DFT results

LaYO2Te (space group I4mm), As substituting for Te, 1 in 5 by PBEsol+SOC -> net spin moment of the cell 0.914 μB, largest orbital moment on one atom, in size 0.028 μB
KAuCl4 (space group #14), substitutional Ge on the Au site (Ge(Au)) (site 1 of 2), 1 in 4 by BLYP -> net spin moment of the cell 1 μB, largest spin moment on one atom 0.390 μB